rock-salt MgO:B with 2 B_Mg and 1 Mg vacancy in 16 formula units, lowest arrangement found, stress-free, space group Fmm2, pseudocubic axes a ≤ b ≤ c, single domain at 0 K and fixed strain | DFT-LDA (remark: the same calculation in r2SCAN+rVV10 missed its lab check; r2SCAN+rVV10 misses the rise in permittivity seen in real (Be,Mg)O films) | minimum principal static relative permittivity: 8.13 | principal static dielectric constant ε2 (ε1 ≤ ε2 ≤ ε3): 8.57 | static relative permittivity εr (maximum principal value): 11.2
Ca₄Hf₃O₁₀ in the Ruddlesden-Popper structure, (001) film at +2% biaxial strain, space group P21/c, the ideal Ruddlesden-Popper cell's axes a ≤ b, single domain at 0 K and fixed strain | DFT-LDA (remark: not checked against measurements; the Ruddlesden-Popper cell can't hold tilts that may lower it) | minimum principal static relative permittivity: 20.1 | principal static dielectric constant ε2 (ε1 ≤ ε2 ≤ ε3): 27.7 | static relative permittivity εr (maximum principal value): 28.7
perovskite BaTiO3 with 2 Sr for Ba and 2 Hf for Ti in 8 formula units, one quasi-random cell, stress-free, space group Cm, pseudocubic axes a ≤ b ≤ c, single domain at 0 K and fixed strain | DFT-LDA (remark: the same calculation in r2SCAN+rVV10 missed its lab check; the cell is polar, so this may be a frozen ferroelectric's response) | minimum principal static relative permittivity: 33.5 | principal static dielectric constant ε2 (ε1 ≤ ε2 ≤ ε3): 73.0 | static relative permittivity εr (maximum principal value): 74.8
perovskite BaTiO₃ with 1 Ba replaced by La and 1 Ti by Al in a supercell of 8 formula units, one quasi-random cell, stress-free, space group R3m, pseudocubic axes a ≤ b ≤ c, single domain at 0 K and fixed strain | DFT (PBEsol) (remark: the same calculation in r2SCAN+rVV10 missed its lab check; the cell is polar, so this may be a frozen ferroelectric's response) | minimum principal static relative permittivity: 65.4 | principal static dielectric constant ε2 (ε1 ≤ ε2 ≤ ε3): 123 | static relative permittivity εr (maximum principal value): 123
perovskite SrZrO₃ with 1 Zr replaced by In and 1 O by F in a supercell of 8 formula units, lowest arrangement found, stress-free, space group P1, pseudocubic axes a ≤ b ≤ c, single domain at 0 K and fixed strain | DFT-LDA (remark: the same calculation in r2SCAN+rVV10 missed its lab check) | minimum principal static relative permittivity: 25.4 | principal static dielectric constant ε2 (ε1 ≤ ε2 ≤ ε3): 27.3 | static relative permittivity εr (maximum principal value): 31.9
a (110) superlattice of perovskite SrTiO3 and CaTiO3, 2 and 2 cation planes in turn, stress-free, space group P-1, pseudocubic axes a ≤ b, single domain at 0 K and fixed strain | DFT-LDA (remark: the same calculation in r2SCAN+rVV10 missed its lab check; functionals disagree over twofold along one direction; omits the quantum motion that keeps real SrTiO3 non-polar) | minimum principal static relative permittivity: 226 | principal static dielectric constant ε2 (ε1 ≤ ε2 ≤ ε3): 258 | static relative permittivity εr (maximum principal value): 298
perovskite CaTiO3 with 1 Sr for Ca and 1 Hf for Ti in 8 formula units, one quasi-random cell, stress-free, space group P1, pseudocubic axes a ≤ b ≤ c, single domain at 0 K and fixed strain | r²SCAN+rVV10 with PBEsol's Born charges and ε∞ (remark: this method missed its lab check; the perovskite cell's tilts and polarity may come from its cation order; a very soft mode makes the permittivity uncertain along one axis; the cell is polar, so this may be a frozen ferroelectric's response; r2SCAN+rVV10 overestimates undoped CaTiO3's permittivity) | minimum principal static relative permittivity: 95.2 | principal static dielectric constant ε2 (ε1 ≤ ε2 ≤ ε3): 138 | static relative permittivity εr (maximum principal value): 378
rutile TiO2 with 1 Bi for Ti and 1 Ta for Ti in 16 formula units, lowest arrangement found, stress-free, space group P1, the ideal rutile cell's axes a ≤ b, single domain at 0 K and fixed strain | DFT (PBEsol) (remark: the same calculation in r2SCAN+rVV10 missed its lab check; the rutile cell can't hold a distortion that may lower it; a very soft mode makes the permittivity uncertain along one axis; functionals disagree on how polar it is; the cell is polar, so this may be a frozen ferroelectric's response; undoped rutile TiO2 comes out much too soft) | minimum principal static relative permittivity: 129 | principal static dielectric constant ε2 (ε1 ≤ ε2 ≤ ε3): 202 | static relative permittivity εr (maximum principal value): 630